Compound, Symmetry, Case, Method, Remark, Result, experiment
rhombohedral LiNO3 (lithium nitrate), #160, -, PBE+D3, -, mean electron mass 2.06 m_e, -
monoclinic Ta6CN2, #12, "(001) biaxial strain, ε = -2.4%", PET-OMat-S (machine-learned potential), -, volume 13.4 Å³/atom, -
α-cristobalite SiO2, P41212, -, Tersoff (force field), -, energy relative to the Ima2 structure -5.32 meV/atom, -
orthorhombic TiWAl4, #22, -, PET-OMat-S (machine-learned potential), -, lowest optical phonon at the zone centre (negative if imaginary) 24.87 cm⁻¹, -
hexagonal WMoS4, #187, under uniaxial strain of -1% in the [1-100] direction, GFN1-xTB (tight binding), doubtful: it relaxed to a cell whose proportions differ from the given one's by over 8%, "energy relative to the unstrained cell 0.918 meV/atom; uniaxial stress, positive in tension -1.717 GPa", -
tetragonal ZnO (zinc oxide), #123, "(001) biaxial strain, ε = -3%", rev-vdW-DF2, -, lattice constant a 2.755 Å; density 5.014 g/cm³; mean distance to the nearest neighbour 1.948 Å; shortest distance from O to its first shell of neighbours 1.948 Å; longest distance from O to its first shell of neighbours 1.948 Å, "unstrained ZnO (zincite, P63mc): density 5.66 g/cm³ (293 K)"
RbKAu2, Fm-3m, -, MACE-MPA-0 (machine-learned potential), -, lowest optical phonon at the zone centre (negative if imaginary) 23.65 cm⁻¹, -
siderite (iron carbonate), -, "(11-20) biaxial strain, ε = -2%", r²SCAN, -, net moment 0.80 μB/atom, -